First-principles data

Task: estimate the r2SCAN result for monoclinic ZrSnGe4Si2O16 (space group Cm, no. 8) (-2.4% uniaxial strain along [001], other dimensions held).
Answer: mh* (harmonic average over directions) 1.454 m_e, elastic strain energy 9.187 meV/atom and uniaxial stress σ (positive in tension) -12.15 GPa

Task: estimate the PBE+D3 result for monoclinic As4O3S3 (space group C2, no. 5).
Answer: mh* (harmonic average over directions) 1.679 m_e

Q: What does PBEsol give for ilmenite CdSnO3 (space group R-3) (+4.5% biaxial strain in the (11-20) plane) (remark: doubtful)?
A: The mh* (harmonic average over directions) is 2.487 m_e and the elastic strain energy is 29.84 meV/atom.

Q: What does PBE give for CuAlTe2 (space group I-42d)?
A: The mh* (harmonic average over directions) is 0.236 m_e.

Q: What does r2SCAN give for monoclinic K4AgAuBi2 (space group C2/m, no. 12) (-0.5% biaxial strain in the (100) plane)?
A: The mh* (harmonic average over directions) is 1.276 m_e, the elastic strain energy is 0.164 meV/atom and the average in-plane normal stress (+ tensile, − compressive) is -0.130 GPa.

Task: estimate the LDA result for Zn2SSe (space group P3m1) (+1.5% biaxial strain in the (0001) plane).
Answer: mh* (harmonic average over directions) 0.312 m_e, elastic strain energy 3.953 meV/atom and average in-plane normal stress (+ tensile, − compressive) 2.220 GPa

Q: What does PBE give for cubic perovskite RbPbCl3 (space group Pm-3m, no. 221)?
A: The mh* (harmonic average over directions) is 0.213 m_e.

Task: estimate the PBEsol result for monoclinic Cs3BrI2 (space group C2/m, no. 12) (at 3 GPa) (remark: doubtful).
Answer: mh* (harmonic average over directions) 0.847 m_e

Task: estimate the LDA result for tetragonal CdSn2ZnO4 (space group P4mm, no. 99) (on the lattice of MgSn2ZnO4).
Answer: mh* (harmonic average over directions) 0.577 m_e

Task: estimate the PBE result for hexagonal Y3CdAlS7 (space group P63, no. 173) (+0.75% biaxial strain in the (0001) plane) (remark: doubtful).
Answer: mh* (harmonic average over directions) 0.877 m_e

Task: estimate the WC result for orthorhombic SiCO4 (space group Cmmm, no. 65).
Answer: mh* (harmonic average over directions) 1.478 m_e

Q: What does LDA (VWN) give for 1T-HfS2 (space group P-3m1) (+2% uniaxial strain along [1-100])?
A: The mh* (harmonic average over directions) is 0.626 m_e.

Task: estimate the revPBE result for Ge3Sn3N8 (space group R-3m).
Answer: mh* (harmonic average over directions) 0.714 m_e

Task: estimate the SCAN result for B2NP (space group R3m).
Answer: mh* (harmonic average over directions) 0.292 m_e

Task: estimate the PBEsol result for trigonal KAgB2H8 (space group P3m1, no. 156).
Answer: mh* (harmonic average over directions) 0.805 m_e

Q: What does LDA give for monoclinic Cu2InAlO4 (space group C2/m, no. 12) (-0.8% uniaxial strain along [010]) (remark: doubtful)?
A: The mh* (harmonic average over directions) is 2.039 m_e.

Task: estimate the PBEsol result for tetragonal B3P2As (space group I-4m2, no. 119) (+1% uniaxial strain along [100]).
Answer: mh* (harmonic average over directions) 0.265 m_e, elastic strain energy 1.291 meV/atom and uniaxial stress σ (positive in tension) 3.458 GPa

Q: What does r2SCAN give for HfSi2GeO8 (space group P-1)?
A: The mh* (harmonic average over directions) is 1.566 m_e.

Q: What does PBE give for trigonal BaCaRe2H18 (space group P-3m1, no. 164) (+3.6% uniaxial strain along [0001], other dimensions held)?
A: The mh* (harmonic average over directions) is 0.687 m_e, the elastic strain energy is 1.822 meV/atom and the uniaxial stress σ (positive in tension) is 2.723 GPa.

Task: estimate the GLLB-SC result for trigonal GaAlP2 (space group P3m1, no. 156).
Answer: mh* (harmonic average over directions) 0.368 m_e

Task: estimate the SCAN result for YLuAl2O6 (space group P-3m1).
Answer: mh* (harmonic average over directions) 1.271 m_e

Q: What does PBE give for a freestanding sheet of GeSe (+1.6% uniaxial strain in its plane, at right angles to a shortest lattice vector, other dimensions held) (remark: doubtful)?
A: The mh* (harmonic average over directions) is 1.684 m_e.

Q: What does mBJ give for orthorhombic Ge5Si (space group Imm2, no. 44)?
A: The mh* (harmonic average over directions) is 0.137 m_e.

Task: estimate the PBEsol result for alpha-Cd3TeO6 (+2% biaxial strain in the (001) plane, other dimensions held).
Answer: mh* (harmonic average over directions) 1.514 m_e and average in-plane normal stress (+ tensile, − compressive) 5.821 GPa